tetragonal LaVO4 (space group I41/amd) (+2% uniaxial strain along [100]) was studied in optB88-vdW, where its mean electron effective mass equals 1.26 m_e.
Within SG4, RbVN₂ (space group #227) is found to have a mean electron effective mass of 0.21 m_e.